formula, space group, theory, electronic contribution to the dielectric constant from r2SCAN
orthorhombic KAg2TaSe4, #40, r²SCAN, 5.00